At the evGW@r2SCAN level, Pb₂SnHf₃O₉ in #65 (using the Pb₂SnTi₃O₉ cell parameters) shows an onset of strong absorption (10 per μm) of 3.838 eV, a reflectance at 589 nm of 19.59 %, a refractive index at 589 nm of 2.588, an extinction coefficient at 589 nm of 0.000, a refractive index at 193 nm of 2.526 and an extinction coefficient at 193 nm of 1.434.
According to PBE0, LuTaSe4 in P2/c has an onset of strong absorption (10 per μm) of 2.407 eV, a reflectance at 589 nm of 33.36 %, a refractive index at 589 nm of 3.734, an extinction coefficient at 589 nm of 0.045, a refractive index at 193 nm of 2.434 and an extinction coefficient at 193 nm of 2.035.
According to rev-vdW-DF2, SO3 in P21/c (+4.5% shear strain between [001] and [010]) has an onset of strong absorption (10 per μm) of 6.036 eV, a reflectance at 589 nm of 7.932 %, a refractive index at 589 nm of 1.784, an extinction coefficient at 589 nm of 0.000, a refractive index at 193 nm of 2.454 and an extinction coefficient at 193 nm of 0.268.
According to PBEsol, cesium hexafluorobromate(V) (CsBrF₆) in #166 (using the CsClF₆ cell parameters) has an onset of strong absorption (10 per μm) of 3.858 eV, a reflectance at 589 nm of 9.560 %, a refractive index at 589 nm of 1.895, an extinction coefficient at 589 nm of 0.000, a refractive index at 193 nm of 2.079 and an extinction coefficient at 193 nm of 0.020.
At the PBEsol level, Ca₂MgSi₂Se₇ in #113 shows an onset of strong absorption (10 per μm) of 3.020 eV, a reflectance at 589 nm of 23.28 %, a refractive index at 589 nm of 2.864, an extinction coefficient at 589 nm of 0.000, a refractive index at 193 nm of 1.877 and an extinction coefficient at 193 nm of 2.080.
At the HSE06 level, Pb2SeTe in Cm shows an onset of strong absorption (10 per μm) of 1.671 eV, a reflectance at 589 nm of 51.69 %, a refractive index at 589 nm of 5.632, an extinction coefficient at 589 nm of 1.626, a refractive index at 193 nm of 0.738 and an extinction coefficient at 193 nm of 1.940.
At the HSE06 level, moissanite-6H (carborundum) shows an onset of strong absorption (10 per μm) of 5.689 eV, a reflectance at 589 nm of 18.48 %, a refractive index at 589 nm of 2.508, an extinction coefficient at 589 nm of 0.000, a refractive index at 193 nm of 3.633 and an extinction coefficient at 193 nm of 0.491. As measured, SiC (P63mc) has a refractive index of 2.67 (α, 6H).
At the HSE06 level, LiICl₂ in #194 shows an onset of strong absorption (10 per μm) of 4.361 eV, a reflectance at 589 nm of 11.11 %, a refractive index at 589 nm of 2.000, an extinction coefficient at 589 nm of 0.000, a refractive index at 193 nm of 0.688 and an extinction coefficient at 193 nm of 0.758.
According to CAM-B3LYP, Sn3PbO8 in Pm (-2% biaxial strain in the (001) plane) has an onset of strong absorption (10 per μm) of 5.769 eV, a reflectance at 589 nm of 9.421 %, a refractive index at 589 nm of 1.886, an extinction coefficient at 589 nm of 0.000, a refractive index at 193 nm of 2.227 and an extinction coefficient at 193 nm of 0.326.
According to r2SCAN+D3(BJ), LuGaCl₆ in #5 (using the InGaCl₆ cell parameters) has an onset of strong absorption (10 per μm) of 4.486 eV, a reflectance at 589 nm of 10.10 %, a refractive index at 589 nm of 1.932, an extinction coefficient at 589 nm of 0.000, a refractive index at 193 nm of 2.599 and an extinction coefficient at 193 nm of 0.349.
According to QSGW, CsMg₃ZnPAs₂ in #25 (biaxial ε_∥ = -1.5%, (010) plane) has an onset of strong absorption (10 per μm) of 3.282 eV, a reflectance at 589 nm of 23.82 %, a refractive index at 589 nm of 2.907, an extinction coefficient at 589 nm of 0.022, a refractive index at 193 nm of 1.581 and an extinction coefficient at 193 nm of 2.409.
According to r2SCAN, In₂VAsO₈ in #82 has an onset of strong absorption (10 per μm) of 3.425 eV, a reflectance at 589 nm of 16.20 %, a refractive index at 589 nm of 2.347, an extinction coefficient at 589 nm of 0.000, a refractive index at 193 nm of 2.347 and an extinction coefficient at 193 nm of 1.008.
According to LC-ωPBE, Lu₃FeO₆ in #36 has an onset of strong absorption (10 per μm) of 10.03 eV, a reflectance at 589 nm of 7.055 %, a refractive index at 589 nm of 1.723, an extinction coefficient at 589 nm of 0.000, a refractive index at 193 nm of 1.820 and an extinction coefficient at 193 nm of 0.000.
At the HSE12s level, Ba₂ZrGeO₆ in #123 shows an onset of strong absorption (10 per μm) of 6.147 eV, a reflectance at 589 nm of 11.46 %, a refractive index at 589 nm of 2.024, an extinction coefficient at 589 nm of 0.000, a refractive index at 193 nm of 2.658 and an extinction coefficient at 193 nm of 0.276.
At the PBEsol level, ordered Sc₀.₂₅Al₀.₇₅N in #38 (Amm2 ordering) shows an onset of strong absorption (10 per μm) of 3.959 eV, a reflectance at 589 nm of 18.30 %, a refractive index at 589 nm of 2.495, an extinction coefficient at 589 nm of 0.000, a refractive index at 193 nm of 2.318 and an extinction coefficient at 193 nm of 1.475.
At the HSE12 level, In₄GaB₂P₇ in #44 (biaxial ε_∥ = +2%, (010) plane) shows an onset of strong absorption (10 per μm) of 2.872 eV, a reflectance at 589 nm of 29.97 %, a refractive index at 589 nm of 3.417, an extinction coefficient at 589 nm of 0.087, a refractive index at 193 nm of 2.080 and an extinction coefficient at 193 nm of 2.945.
According to WC, YBiCu2Te4 in P2/m has an onset of strong absorption (10 per μm) of 1.550 eV, a reflectance at 589 nm of 54.27 %, a refractive index at 589 nm of 5.647, an extinction coefficient at 589 nm of 2.284, a refractive index at 193 nm of 1.240 and an extinction coefficient at 193 nm of 1.993.
According to DSH, CO2 in P42/mnm (remark: doubtful: the result may have an error that comes from the set-up or the analysis) has an onset of strong absorption (10 per μm) of 13.19 eV, a reflectance at 589 nm of 2.923 %, a refractive index at 589 nm of 1.413 and a refractive index at 193 nm of 1.468. In experiments on CO2 (cubic), the refractive index is 1.4 (at 589 nm, solid CO2).
According to PBEsol, Sr₃SnF₂ in #63 (at 1 gigapascals) has an onset of strong absorption (10 per μm) of 1.323 eV, a reflectance at 589 nm of 43.91 %, a refractive index at 589 nm of 3.327, an extinction coefficient at 589 nm of 2.237, a refractive index at 193 nm of 0.850 and an extinction coefficient at 193 nm of 0.999.
According to HSE06+D3, Te₂O₂SeS in #6 (biaxial ε_∥ = +1%, (001) plane) has an onset of strong absorption (10 per μm) of 3.172 eV, a reflectance at 589 nm of 25.08 %, a refractive index at 589 nm of 3.007, an extinction coefficient at 589 nm of 0.000, a refractive index at 193 nm of 1.525 and an extinction coefficient at 193 nm of 1.913.
At the PBEsol level, Si3GeC6 in Cm shows an onset of strong absorption (10 per μm) of 3.333 eV, a reflectance at 589 nm of 26.36 %, a refractive index at 589 nm of 3.110, an extinction coefficient at 589 nm of 0.036, a refractive index at 193 nm of 3.579 and an extinction coefficient at 193 nm of 2.145.
According to SCAN0, AgCuMgSiSe4 in I-4 has an onset of strong absorption (10 per μm) of 3.723 eV, a reflectance at 589 nm of 18.29 %, a refractive index at 589 nm of 2.494, an extinction coefficient at 589 nm of 0.000, a refractive index at 193 nm of 2.562 and an extinction coefficient at 193 nm of 1.401.
At the rMS-RPBEl level, InAl₄BAs₆ in #8 shows an onset of strong absorption (10 per μm) of 2.382 eV, a reflectance at 589 nm of 33.26 %, a refractive index at 589 nm of 3.708, an extinction coefficient at 589 nm of 0.238, a refractive index at 193 nm of 1.249 and an extinction coefficient at 193 nm of 2.638.
According to evGW@r2SCAN, α-BaCu₂Se₂ ((001) biaxial strain, ε_∥ = +3%, ε_⊥ = 0) has an onset of strong absorption (10 per μm) of 2.297 eV, a reflectance at 589 nm of 28.38 %, a refractive index at 589 nm of 3.237, an extinction coefficient at 589 nm of 0.355, a refractive index at 193 nm of 2.390 and an extinction coefficient at 193 nm of 1.868.